Formula, Symmetry, System, Functional, Calculated energy gap [eV]
CoSe, "P63/mmc, #194", "(11-20) surface, t_film = 3.5 Å", DFT-PBEsol, 0.00
Cd4SnSiO8, "P2/m, #10", -, DFT-PBEsol, 0.62